Computed values

compound	space group	functional	limiting solar efficiency of a film 50 nm thick [%]
MoSeBr	F$\bar{4}$3m	r²SCAN with independent particles and HSE06's gap	10.9
monoclinic Cu2GeS3	Cc	r²SCAN with independent particles and HSE06's gap	20.0